Calculated properties

ωB97M-V//ωB97X-D3(BJ) gives gaseous SbEt2 (name: diethylantimony) (remark: not checked against measurements) an ionisation energy (vertical) of 7.40 eV, an AIE of 7.23 eV, a VEA of 0.89 eV, an adiabatic EA of 0.98 eV and a vertical detachment energy of the anion of 0.98 eV. r2SCAN gives the N_O–Mg_Hf pair in ordered Hf₀.₅Zr₀.₅O₂ (Pc, no. 7) (ordered phase of the alloy, minimum-energy defect configuration at each q) (remark: the supercell may bias an open shell's anisotropy; not checked against measurements) a linear strain dependence of the formation energy under in-plane biaxial tension on (001), defect charge +2, Fermi level pinned at the valence band edge of -53 meV/% and a dE_f/dε (uniaxial stress ∥ [100], tensile ε > 0, q = +2, EF = E_VBM) of -12 meV/%. HSE06 ΔSCF on r2SCAN+rVV10 geometries predicts that a surface Ga atom (bonded to 3 O, and to O of the adsorbate; 2.0 Å below the adsorbate-free surface's top heavy atom) beside intact adsorbed hexafluoroacetylacetone (enol) on clean amorphous InGaZnO₄ surface (areal coverage of 0.86 per square nanometer) (remark: its lab check passed, but had no case like this; one small patch, and a learned potential made the glass; at best metastable, as a reacted form is lower; a bond of the surface opens) has a Ga 2p3/2 binding energy shift relative to the substrate peak of 0.70 eV. r2SCAN+rVV10 predicts that polar orthorhombic (Pca21) Hf₀.₅Zr₀.₅O₂ with Gd on 6.25% of the cation sites and compensating vacancies on 1.56% of the O sites ((111) growth plane, 0% biaxial strain, disorder represented by a single quasi-random Hf₁₅Zr₁₅Gd₂O₆₃ supercell) has a mean BEC of Gd of 4.03 e, a mean BEC of Hf of 5.22 e, a mean BEC of Zr of 5.29 e and a mean BEC of O of -2.63 e. r2SCAN+rVV10//rev-vdW-DF2 predicts that conversion of surface-bound cyclo[C(CHCH)CHCHCHCH] to cyclo[C(CHC)CHCHCHCH] by O adatoms, with OH* as co-product, on Ru(0001) (remark: the same calculation in rev-vdW-DF2 missed its lab check) has an activation energy relative to the separately adsorbed reactants of 1.57 eV. PBEsol ΔSCF on r2SCAN+rVV10 geometries gives a surface Hf atom (bonded to 6 O, and to Cl of the adsorbate; 1.5 Å below the adsorbate-free surface's top heavy atom; one of 2 alike) beside intact adsorbed Si2Cl6 on hydroxylated (1̄11) face of monoclinic-phase HfO₂ bearing 2.3 terminal and 2.3 bridging OH groups per square nanometer (areal coverage of 0.76 per square nanometer) (remark: its lab check passed, but had no case like this; partly dissociated, with a bond stretched by over 18%; at best metastable, as a reacted form is lower; less sure for a transition metal in a compound) a Hf 4f7/2 binding energy shift relative to the substrate peak of 0.20 eV. transition-state theory on optB88-vdW//r2SCAN+rVV10 gives bis(cyclopentadienyl)dimethylhafnium adsorbed on a full inhibitor layer of butanethiol (bound by BuSH → C4H9* + S* + ½ H2; 2.7 per nm²) on bare W(110) (1.48 nm² cell) (remark: not checked against measurements; with estimated vibrations) a kB T² d ln k_des/dT for molecular desorption at 250 °C of 0.85 eV, a base-10 logarithm of the rate constant for desorption of the intact molecule in s⁻¹ at 150 °C of 7.6, a base-10 logarithm of the rate constant for desorption of the intact molecule in s⁻¹ at 250 °C of 9.6 and a base-10 logarithm of the rate constant for desorption of the intact molecule in s⁻¹ at 350 °C of 10.9. HSE06 gives a single P atom adsorbed on a suspended 2H-MoSe₂ monolayer (remark: the same atoms are lower as another defect; not checked against measurements) a formation energy when neutral (from black P) of 3.11 eV.